DFT results

According to r2SCAN+rVV10 shifted to the HSE06 gap, C14H15N3O5S2 (P1) has an index of refraction at 589 nm along a principal axis tilted 26° from b of 1.65, an index of refraction at 589 nm along a principal axis tilted 37° from a of 1.87 and a refractive index at 589 nm at 34° to the c axis of 1.94.

At the r2SCAN+U shifted to the HSE06 gap level, vanadium oxydifluoride (#9) shows an index of refraction at 589 nm along a principal axis tilted 36° from a of 1.68, a nb(589 nm) of 1.98 and a refractive index at 589 nm at 37° to the c axis of 2.07.

According to r2SCAN+rVV10 shifted to the HSE06 gap, lithium tin trichloride (#161) has a no(589 nm) of 2.04 and a refractive index for 589 nm light polarised parallel to the c-axis of 2.01.

At the r2SCAN shifted to the HSE06 gap level, LaAg(CO₃)₂ (#15) shows a nb(589 nm) of 1.69, a refractive index for 589 nm light polarised parallel to the c-axis of 1.77 and a RI (589 nm, ⊥ bc plane) of 1.82.

According to r2SCAN+rVV10 shifted to the HSE06 gap, RbKAgSb (#11) has an index of refraction at 589 nm along a principal axis tilted 36° from a of 2.77, a refractive index at 589 nm at 50° to the c axis of 3.56 and a nb(589 nm) of 3.61.

At the r2SCAN+rVV10 shifted to the HSE06 gap level, MnScInTe₃ (#63) shows a real part of the refractive index for E ∥ a at 589 nm of 4.62, a nb(589 nm) of 4.36 and a refractive index for 589 nm light polarised parallel to the c-axis of 4.61.

According to r2SCAN shifted to the HSE06 gap, Ba₃(CO₃)Cl₄ (#62) has a real part of the refractive index for E ∥ a at 589 nm of 1.75, a nb(589 nm) of 1.76 and a refractive index for 589 nm light polarised parallel to the c-axis of 1.72.

At the r2SCAN+rVV10 shifted to the HSE06 gap level, Ag₃IBr₂ (#44) shows a real part of the refractive index for E ∥ a at 589 nm of 2.18, a nb(589 nm) of 2.17 and a refractive index for 589 nm light polarised parallel to the c-axis of 2.15. As measured, Ag3IBr2 (rock-salt, Fm-3m) has a refractive index of 2.32 (at 546 nm).